First-principles data

We ran ensemble Monte Carlo (on r²SCAN's valleys corrected by HSE06) on LiBeP (space group No. 186) and found that its fall of the electrons' velocity between the field of its maximum and twice that field is 11 %, its maximum drift velocity of electrons is 1.43 10⁷ cm/s, its field at which electrons reach 90% of their maximum velocity is 180 kV/cm, its electron mobility along the field by Monte Carlo is 300 cm²/(V s), its mean energy of electrons at 100 kV/cm is 0.084 eV and its mean velocity of electrons over their first 50 nm at 100 kV/cm is 1.05 10⁷ cm/s.
When AgCuIn2S4 (space group P21) is calculated with ensemble Monte Carlo (on r²SCAN's valleys corrected by HSE06), the fall of the electrons' velocity between the field of its maximum and twice that field is 28 %, the maximum drift velocity of electrons is 1.89 10⁷ cm/s, the field at which electrons reach 90% of their maximum velocity is 21 kV/cm, the electron mobility along the field by Monte Carlo is 1300 cm²/(V s), the field at the electrons' peak velocity is 29 kV/cm and the mean energy of electrons at 100 kV/cm is 0.915 eV.
We ran ensemble Monte Carlo (on r²SCAN's valleys corrected by HSE06) on PbSi2O6 (space group No. 136) and found that its fall of the electrons' velocity between the field of its maximum and twice that field is 26 %, its maximum drift velocity of electrons is 2.14 10⁷ cm/s, its field at which electrons reach 90% of their maximum velocity is 420 kV/cm, its electron mobility along the field by Monte Carlo is 250 cm²/(V s), its field at the electrons' peak velocity is 690 kV/cm and its mean energy of electrons at 100 kV/cm is 0.060 eV.
When ordered In0.25Al0.75P (space group No. 121) is calculated with ensemble Monte Carlo (on r²SCAN's valleys corrected by HSE06), the fall of the electrons' velocity between the field of its maximum and twice that field is 13 %, the maximum drift velocity of electrons is 1.26 10⁷ cm/s, the field at which electrons reach 90% of their maximum velocity is 68 kV/cm, the electron mobility along the field by Monte Carlo is 440 cm²/(V s), the mean energy of electrons at 100 kV/cm is 0.137 eV and the mean velocity of electrons over their first 50 nm at 100 kV/cm is 1.26 10⁷ cm/s.
When LiInP2 (space group No. 113) is calculated with ensemble Monte Carlo (on r²SCAN's valleys corrected by HSE06), the fall of the electrons' velocity between the field of its maximum and twice that field is 11 %, the maximum drift velocity of electrons is 0.91 10⁷ cm/s, the field at which electrons reach 90% of their maximum velocity is 80 kV/cm, the electron mobility along the field by Monte Carlo is 220 cm²/(V s), the mean energy of electrons at 100 kV/cm is 0.104 eV and the mean velocity of electrons over their first 50 nm at 100 kV/cm is 0.90 10⁷ cm/s.
When HgGa2Se2 (space group No. 166) is calculated with ensemble Monte Carlo (on r²SCAN's valleys corrected by HSE06), the fall of the electrons' velocity between the field of its maximum and twice that field is 17 %, the maximum drift velocity of electrons is 0.64 10⁷ cm/s, the field at which electrons reach 90% of their maximum velocity is 41 kV/cm, the electron mobility along the field by Monte Carlo is 230 cm²/(V s), the mean energy of electrons at 100 kV/cm is 0.247 eV and the mean velocity of electrons over their first 50 nm at 100 kV/cm is 0.84 10⁷ cm/s.